{"compound": "Ba2CuSi", "space_group": "R3m, No. 160", "method": "r2SCAN+rVV10", "density [g/cm³]": 4.21, "energy above competing phases [meV/atom]": 44, "cohesive energy [eV/atom]": 3.66, "states at Fermi level [per eV per atom]": 0.72}
{"compound": "CrIr3", "space_group": "I4/mmm, No. 139", "system": "(112) slab", "method": "r²SCAN", "remark": "on (112), nearest to Cr and Ir", "barrier to splitting adsorbed H2O in r2SCAN [eV]": 0.65, "energy of H2O's fragments side by side in r2SCAN [eV]": -0.78, "transition-state energy for splitting H2O in r2SCAN [eV]": -0.17}
{"compound": "Ni16Ge15Bi", "space_group": "Pm", "method": "r²SCAN", "volume [Å³ per atom]": 13.7}
{"compound": "ErOF", "space_group": "R-3m, No. 166", "system": "sodium at an interstitial site", "method": "the study of a defect (r2SCAN, against HSE06's band edges)", "defect's formation energy in mid-gap, under the growth that favours it [eV]": 0.37, "mid-gap cost of interstitial Na from its element [eV]": 0.37}
{"compound": "Sc3HfCu8", "space_group": "P4/mmm", "system": "(100) surface", "method": "r²SCAN", "surface energy [J/m²]": 1.50}
{"compound": "LaPt12Cu21Zn2", "space_group": "R-3", "method": "r²SCAN", "density [g/cm³]": 13.45, "energy above competing phases [meV/atom]": 113, "cohesive energy [eV/atom]": 4.56, "states at Fermi level [per eV per atom]": 0.35}
{"compound": "GaHfSe3", "space_group": "C2/m, No. 12", "method": "r2SCAN+rVV10", "energy of a vacancy of Se in a face [eV]": 2.77}
{"compound": "InAlP2", "space_group": "I-42d, No. 122", "method": "r2SCAN+rVV10", "net moment [μB per atom]": 0.00}
{"compound": "CdZn3S4", "space_group": "R3m, No. 160", "method": "r2SCAN+rVV10", "density [g/cm³]": 4.39, "energy above competing phases [meV/atom]": 24, "cohesive energy [eV/atom]": 3.22}
{"compound": "Ca4LaAsSe4", "space_group": "I4/m, No. 87", "method": "r2SCAN+rVV10", "shear modulus [GPa]": 37, "Young's modulus [GPa]": 92}
{"compound": "MoB4", "space_group": "P-3m1", "system": "(01-13) surface", "method": "r2SCAN+rVV10", "surface energy [J/m²]": 3.01}
{"compound": "Ta2O3", "space_group": "P4/mmm, No. 123", "method": "r²SCAN", "net moment [μB per atom]": 0.00}
{"compound": "Na2CrO4", "space_group": "R-3", "system": "(11-20) surface, another cut, no spin", "method": "r2SCAN+U", "surface energy [J/m²]": 0.38}
{"compound": "BiSn5Se6", "space_group": "P2_1/m, No. 11", "system": "(100) slab", "method": "rev-vdW-DF2", "surface energy [J/m²]": 0.29}
{"compound": "Ta7WSi16", "space_group": "F222, No. 22", "system": "(115) slab", "method": "r²SCAN", "surface energy [J/m²]": 2.13}
{"compound": "ZnAl2GeSb4", "space_group": "P-42m, No. 111", "system": "(001) slab", "method": "r2SCAN+rVV10", "surface energy [J/m²]": 0.77}